Simulation summary

formula  system  theory  pre-recoil Mo–S bond distance between the kicked species and the surface [Å]  mean molybdenum-oxygen bond length to the surface before the kick [Å]  Mo-O interatomic distance within the group, before the kick [Å]  pre-recoil total Bader charge of the fragment [e]  Bader effective charge of the struck molybdenum atom before momentum transfer [e]  average Bader charge on the bonded O neighbours prior to recoil [e]
monolayer of MoS2, then modified (S replaced by 2 O: 2.9 per nm²)  recoil ejection of MoO from the surface, MoO kicked collectively along the outward normal, 1 Mo–S + 3 Mo–O bonds to the surface, Mo depth 1.53 Å below the top atom, cell area 1.40 nm², 0 K  DFT-r2SCAN  2.73  1.96  1.69  1.47  2.11  -1.08